Simulation summary

## trigonal ordered Ga0.5Al0.5Sb in P3m1, #156, -4.5% biaxial strain parallel to (11-20), zero out-of-plane strain
PET-OMat-S (machine-learned potential) results
remark: without LO-TO splitting
top zone-centre optical mode: 344 cm-1

## trigonal Sn5Cu2Ag5 in P3m1, #156
r2SCAN meta-GGA results
N(E) within ~0.4 eV of EF: 0.378 states/eV per atom

## rhombohedral Pb3Ge2S5 in R-3m, #166
DFT (PBEsol) results
mean atomic volume: 22.9 Å^3/atom

## orthorhombic GaCuSSe in I212121, #24
DFT (PBEsol) results
hole conductivity effective mass (directional harmonic mean): 0.179 m₀